[r2SCAN meta-GGA] La2Ir4GaSn3 [P-4m2], 193Ir Mössbauer spectrum: average isomer shift relative to Ir metal = -0.13 mm/s
[r2SCAN meta-GGA] Rh-Ir-Pt compound RhIr2Pt [No. 160], 193Ir Mössbauer effect: average isomer shift relative to Ir metal = 0.08 mm/s
[r2SCAN meta-GGA] MnFe3Ir12 [P4/mmm], 193Ir Mössbauer spectrum: average isomer shift relative to Ir metal = 0.40 mm/s
[r2SCAN meta-GGA] Sr2Ir3PtGe4 [P-4m2], 193Ir Mössbauer spectrum: average isomer shift relative to Ir metal = 0.34 mm/s
[r2SCAN meta-GGA] Ni-Ir compound NiIr3 [No. 187], 193Ir Mössbauer effect: average isomer shift relative to Ir metal = 0.18 mm/s
[r2SCAN meta-GGA] Zr-Fe-Ir compound Zr6Fe2Ir [No. 71], 193Ir Mössbauer effect: average isomer shift relative to Ir metal = 1.72 mm/s
[r2SCAN meta-GGA] Mn-Rh-Ir compound MnRh2Ir8 [No. 12], 193Ir Mössbauer effect: average isomer shift relative to Ir metal = 0.32 mm/s
[r2SCAN meta-GGA] Hf-Ir-Al compound HfIr2Al3 [No. 26], 193Ir Mössbauer effect: average isomer shift relative to Ir metal = 0.63 mm/s
[r2SCAN meta-GGA] BaIr2SnSb (barium iridium tin antimonide) [No. 11], 193Ir Mössbauer effect: average isomer shift relative to Ir metal = -0.20 mm/s
[r2SCAN meta-GGA] ScCrIr2Sb2 (scandium chromium iridium antimonide) [No. 31], 193Ir Mössbauer effect: average isomer shift relative to Ir metal = 0.41 mm/s
[r2SCAN meta-GGA] LaIr2Ge4 (lanthanum iridium germanide) [No. 62], 193Ir Mössbauer effect: average isomer shift relative to Ir metal = 0.04 mm/s
[r2SCAN meta-GGA] SmIr2Ge2 (samarium iridium germanide) [No. 129], 193Ir Mössbauer effect: average isomer shift relative to Ir metal = 0.13 mm/s
[r2SCAN meta-GGA] Nb-V-Ir compound NbV2Ir3 [No. 123], 193Ir Mössbauer effect: average isomer shift relative to Ir metal = 1.22 mm/s
[r2SCAN meta-GGA] Y-Ir-Cu compound Y4Ir3Cu [No. 123], 193Ir Mössbauer effect: average isomer shift relative to Ir metal = 1.62 mm/s
[r2SCAN meta-GGA] La-Y-Ir-Cu compound LaY2Ir7Cu2 [No. 166], 193Ir Mössbauer effect: average isomer shift relative to Ir metal = 1.06 mm/s
[r2SCAN meta-GGA] Ca2Ir4GaGe3 [P-4m2], 193Ir Mössbauer spectrum: average isomer shift relative to Ir metal = 0.26 mm/s